Compound, Symmetry, System, Theory, Result
Nb2S, P4/nmm, spin-orbit: if heavy, r2SCAN, "logarithmic mean energy of the phonons that couple in r2SCAN, with any correction for spin-orbit coupling 14.7 meV; London penetration depth without defects in r2SCAN, with any correction for spin-orbit coupling 75 nm; coherence length without defects in r2SCAN, with any correction for spin-orbit coupling 33 nm; spread of the superconducting gap over the Fermi surface in r2SCAN, with any correction for spin-orbit coupling 132 %; product of λ and the phonons' mean square energy in r2SCAN, with any correction for spin-orbit coupling 343 meV²"
N3Sc2Ti, C2/m, spin-orbit: if heavy, r2SCAN, "logarithmic mean energy of the phonons that couple in r2SCAN, with any correction for spin-orbit coupling 43.6 meV; London penetration depth without defects in r2SCAN, with any correction for spin-orbit coupling 46 nm; coherence length without defects in r2SCAN, with any correction for spin-orbit coupling 2219 nm; product of λ and the phonons' mean square energy in r2SCAN, with any correction for spin-orbit coupling 891 meV²"
N4OTi5, I4/m, spin-orbit: if heavy, r2SCAN, "logarithmic mean energy of the phonons that couple in r2SCAN, with any correction for spin-orbit coupling 30.9 meV; London penetration depth without defects in r2SCAN, with any correction for spin-orbit coupling 45 nm; coherence length without defects in r2SCAN, with any correction for spin-orbit coupling 43 nm; spread of the superconducting gap over the Fermi surface in r2SCAN, with any correction for spin-orbit coupling 67 %; product of λ and the phonons' mean square energy in r2SCAN, with any correction for spin-orbit coupling 1043 meV²"
CuNiSc, Pnma, spin-orbit: if heavy, r2SCAN, "logarithmic mean energy of the phonons that couple in r2SCAN, with any correction for spin-orbit coupling 15.7 meV; product of λ and the phonons' mean square energy in r2SCAN, with any correction for spin-orbit coupling 118 meV²"